Computed values

Si: silicon with 1 Au, 2 C and 2 H added, and 2 Si removed, structure 3a953e by PBEsol -> ΔE vs. initial structure -0.42 eV